Computed values

When La at the Zr position (La_Zr) in ordered Hf0.5Zr0.5O2 (space group P-1, no. 2) (an ordered alloy) is calculated with DD-RSH-CAM (remark: a further charge may be stable; this method missed its lab check), the most positive stable charge is 1 e and the q_min (lowest stable charge state) is -1 e.